Calculated properties

## Ti(N(CH3)2)2Cl2 adsorbed on Si-terminated C54-TiSi2(111) precovered with 5.1 I per nm², slab cell with a surface area of 1.36 nm²
rev-vdW-DF2 results
largest Ti-N bond length inside the adsorbate: 1.88 Å
largest C-N bond length inside the adsorbate: 1.46 Å
largest Ti-Cl bond length inside the adsorbate: 2.28 Å